With r2SCAN+rVV10, we obtain for the (310) antiperovskite Ni3InN surface (no spin) a WF of 4.65 eV.

Calculations on the (210) intermetallic Mg2CuZn3 surface (#212) with r2SCAN yield a WF of 4.04 eV.

With r2SCAN+rVV10, we obtain for the (31-2) La4LuON4 surface (#12) a WF of 1.84 eV.

Calculations on a (0001)-oriented surface of Zr3In2C2 (zirconium indium carbide) (#166) with r2SCAN yield a WF of 4.23 eV.

Calculations on a (113)-oriented surface of La2Pd5Si2 (lanthanum palladium silicide) (#123) with r2SCAN yield a WF of 3.71 eV.

Calculations on the (100) intermetallic Mo3In surface (#223) with r2SCAN yield a WF of 4.36 eV.

With r2SCAN, we obtain for the (10-10) Hf2AlC MAX phase surface (#194) a WF of 3.89 eV.

Calculations on a (013)-oriented surface of U3Rh4P4 (uranium rhodium phosphide) (#71) with r2SCAN yield a WF of 4.02 eV.

With r2SCAN, we obtain for the (11-20) intermetallic Zr4CuAl7 surface (#166) a WF of 4.22 eV.

With r2SCAN, we obtain for the (010) intermetallic La2Pb5Sn3 surface (#65) a WF of 4.02 eV.

With r2SCAN, we obtain for the (01-12) alpha-Ti2O3 surface a WF of 2.93 eV. In experiments on Ti2O3 (R-3c), the work function is 3.9 eV (single crystal, (10-12) face, UHV cleaved).

Calculations on the (10-12) Sc2ON surface (#194) with r2SCAN yield a WF of 3.31 eV.

With r2SCAN, we obtain for the (01-14) surface of Ti9O2N4 (P-3c1) a WF of 3.04 eV.

Calculations on the (010) surface of LiFeO2 (Cmc21) with r2SCAN yield a WF of 4.35 eV.

With LDA, we obtain for the (010) intermetallic V7Ru8Ga7 surface (#65) a WF of 3.52 eV.

Calculations on a (10-10)-oriented surface of Sm2BiSb (samarium bismuth antimonide) (#194) with r2SCAN yield a WF of 4.13 eV.

Calculations on the (110) intermetallic Ti2ReAl surface (#225) with PBEsol yield a WF of 4.55 eV.

Calculations on the (001) GaZr2AsS2 surface (#115) with r2SCAN yield a WF of 4.70 eV.

With r2SCAN, we obtain for the (100) CuSiP2 surface (#122) a WF of 5.32 eV.

With r2SCAN, we obtain for a (10-10)-oriented surface of Zr3WC4 (zirconium tungsten carbide) (#194) a WF of 3.75 eV.

With r2SCAN, we obtain for the (001) surface of CoNi2 (Immm) a WF of 4.50 eV.

With r2SCAN, we obtain for the (114) intermetallic Ho3Ga8 surface (#71) a WF of 4.13 eV.

With r2SCAN, we obtain for a (100)-oriented surface of W6Fe6C (tungsten iron carbide) (#227) a WF of 4.23 eV.

Calculations on the (11-20) intermetallic TiTa2W3Re4 surface (#166) with r2SCAN yield a WF of 4.80 eV.